DFT results

Within HSE06 + spin-orbit coupling, the In0.1875Al0.5Ga0.3125N/GaN heterojunction, pseudomorphic on In0.1875Al0.8125N(0001) (remark: this method failed a lab check: barrier for holes) is found to have a ΔEv (first layer relative to the second layer) of -0.130 eV.

the Ca0.5Sr0.5SnO3/LaY0.25Al0.75O3 heterojunction, pseudomorphic on SrTiO3(001) was studied in a dielectric-dependent hybrid + spin-orbit coupling, where its ΔEv (first layer relative to the second layer) equals -0.687 eV, its calculated Eg(first layer) equals 5.00 eV and its calculated Eg(second layer) equals 6.40 eV.

the Al0.25Ga0.75As0.9375Sb0.0625/Ge heterojunction, pseudomorphic on GaAs(110) was studied in HSE06 + spin-orbit coupling, where its ΔEv (first layer relative to the second layer) equals -0.635 eV, its calculated Eg(first layer) equals 1.50 eV and its calculated Eg(second layer) equals 0.711 eV.

Within HSE06 + spin-orbit coupling, the Sn0.0625Ge0.9375/MgS0.75Se0.125Te0.125 heterojunction, pseudomorphic on In0.3125Ga0.6875As(110) is found to have a ΔEv (first layer relative to the second layer) of 2.42 eV, a calculated Eg(first layer) of 0.181 eV and a calculated Eg(second layer) of 3.34 eV.